Simulation summary

Task: estimate the r2SCAN meta-GGA result for Ba2CuWO6 in I4/mmm, #139.
Answer: formation energy -2.50 eV/atom

Q: What does DD-RSH-CAM with spin-orbit coupling give for Tl2CaS2 in P-3m1, #164?
A: The calculated excess of the least direct gap over the band gap by DD-RSH-CAM is 0.47 eV.

Task: estimate the r²SCAN+rVV10 result for HgSiSe3 in P42/mnm, #136.
Answer: calculated Kane energy of the transition across the least direct gap 4.93 eV and calculated height of the onset of absorption above the band gap 0.29 eV

Q: What does DFT (PBEsol) give for Rh2S in Fm-3m?
A: The formation energy is -0.22 eV/atom.

Task: estimate the at 0 K, r²SCAN result for BaSrTi2O6 in Cm, #8.
Answer: largest clamped Pockels coefficient r 46.35 pm/V, clamped n³r in the best direction 566.7 pm/V and largest clamped n³r over the permittivity along the field 10.77 pm/V

Q: What does PET-MAD, harmonic (on a structure that the potential relaxed and DFT didn't) give for LaYIr2H4 in Amm2, #38 (element: H)?
A: The lowest optical phonon at Γ (negative if imaginary) by a learned potential is 93 cm⁻¹, the highest phonon at Γ without the LO shift by a learned potential is 1817 cm⁻¹, the lowest phonon among the waves that double the cell (negative if imaginary) by a learned potential is 46 cm⁻¹, the most imaginary phonon (negative, or 0 if there is none) by a learned potential is 0 cm⁻¹, the top of the phonon spectrum by a learned potential is 1846 cm⁻¹ and the mean phonon frequency by a learned potential is 638 cm⁻¹.

Q: What does HSE06, of the electrons alone, at long wavelengths give for Fr2SiF6 in Fm-3m, #225?
A: The birefringence is 0.000 and the refractive index is 1.400.

Task: estimate the r2SCAN meta-GGA result for NaNbMoO6 in R3, #146.
Answer: calculated least direct gap 2.48 eV